First-principles data

| Compound | Symmetry | Functional | Result | experiment |
|---|---|---|---|---|
| ZrRh2Au | P4/mmm | r2SCAN | density ρ 12.83 g/cm³; formation energy ΔE_cp relative to the most competing phases -36 meV atom⁻¹; cohesive energy 5.72 eV/atom; DOS at the Fermi level 0.72 per eV per atom | - |
| SrGa(BO3)F2 | P-62c, #190 | r2SCAN | density ρ 4.66 g/cm³; formation energy ΔE_cp relative to the most competing phases 36 meV atom⁻¹; cohesive energy 5.66 eV/atom | - |
| Pt7Sb | Fm-3m, #225 | r2SCAN | density ρ 19.40 g/cm³; formation energy ΔE_cp relative to the most competing phases 34 meV atom⁻¹; cohesive energy 5.39 eV/atom; DOS at the Fermi level 1.17 per eV per atom | - |
| half-Heusler YPdBi | - | r2SCAN | density ρ 8.94 g/cm³; formation energy ΔE_cp relative to the most competing phases -136 meV atom⁻¹ | - |
| Nd2Rh3Al9 | Cmcm, #63 | r2SCAN | density ρ 5.84 g/cm³; formation energy ΔE_cp relative to the most competing phases -76 meV atom⁻¹; DOS at the Fermi level 0.36 per eV per atom | - |
| Zr2Nb2C3 | C2/m, #12 | r2SCAN+rVV10 | density ρ 7.00 g/cm³; formation energy ΔE_cp relative to the most competing phases -6 meV atom⁻¹; cohesive energy 7.80 eV/atom; DOS at the Fermi level 0.30 per eV per atom | - |
| Zn2PtO4 | Imma, #74 | r2SCAN+rVV10 | density ρ 8.34 g/cm³; formation energy ΔE_cp relative to the most competing phases 14 meV atom⁻¹; cohesive energy 4.21 eV/atom | - |
| Cu2SiSe3 | Cc, #9 | r2SCAN+rVV10 | density ρ 5.32 g/cm³; formation energy ΔE_cp relative to the most competing phases 17 meV atom⁻¹; cohesive energy 3.87 eV/atom | density = 5.15 g/cm³ (β, monoclinic) |
| CuMg3O4 | Pm-3m | r2SCANh | density ρ 4.52 g/cm³; formation energy ΔE_cp relative to the most competing phases 53 meV atom⁻¹ | - |
| chalcopyrite ZnSnAs2 | - | r2SCAN+rVV10 | density ρ 5.55 g/cm³; formation energy ΔE_cp relative to the most competing phases -98 meV atom⁻¹; cohesive energy 3.07 eV/atom | density = 5.53 g/cm³ (298 K, pycnometry) |
| ordered InTe0.5Se0.5 | P-6m2, #187 | r2SCAN | density ρ 5.33 g/cm³; formation energy ΔE_cp relative to the most competing phases 20 meV atom⁻¹; cohesive energy 2.96 eV/atom | - |
| Zr3TlN | Cmcm, #63 | r2SCAN | density ρ 8.75 g/cm³; formation energy ΔE_cp relative to the most competing phases -51 meV atom⁻¹; cohesive energy 5.76 eV/atom; DOS at the Fermi level 0.47 per eV per atom | - |
| Sr6Nb2O11 | P1, #1 | r2SCAN | density ρ 5.03 g/cm³; formation energy ΔE_cp relative to the most competing phases -7 meV atom⁻¹; cohesive energy 6.03 eV/atom | - |
| Ba6YMn(BO3)6 | P-1 | r2SCAN+U | density ρ 4.94 g/cm³; formation energy ΔE_cp relative to the most competing phases -7 meV atom⁻¹ | - |
| Y3Sn | Pm-3m, #221 | PBEsol | density ρ 5.95 g/cm³; formation energy ΔE_cp relative to the most competing phases 81 meV atom⁻¹; DOS at the Fermi level 1.37 per eV per atom | - |
| KSc2F7 | Cmmm | r2SCAN | density ρ 3.11 g/cm³; formation energy ΔE_cp relative to the most competing phases -23 meV atom⁻¹; cohesive energy 5.57 eV/atom | - |